platinum aluminum silicide (Pt₅AlSi) (#123) / DFT (PBEsol) / magnetic moment per atom 0.0 μ_B/atom